formula & symmetry & method & result & expt. \\
\hline
BaAgBi3 & Pmn21 & r²SCAN+rVV10 & interband imaginary permittivity ε″ at 3 eV 12; interband imaginary permittivity ε″ at 5 eV 6.0 & - \\
Ba3Cu2 & P4/mbm & r²SCAN & real part of the dielectric function at 633 nm -5.0; ε″(633 nm) 11 & - \\
Sc8CSe3S4 & R-3m, No. 166 & r²SCAN & ΔHf -1.86 eV atom⁻¹ & - \\
CdV2O6 & C2/m, No. 12 & r²SCAN & shear modulus G 28.9 GPa; Young's modulus 69.5 GPa; Poisson's ratio 0.20; density ρ 4.20 g cm⁻³; bulk modulus 21.9 GPa; universal anisotropy factor AU 4.9 & density 4280 kg/m³, or 4.28 g/cm³ \\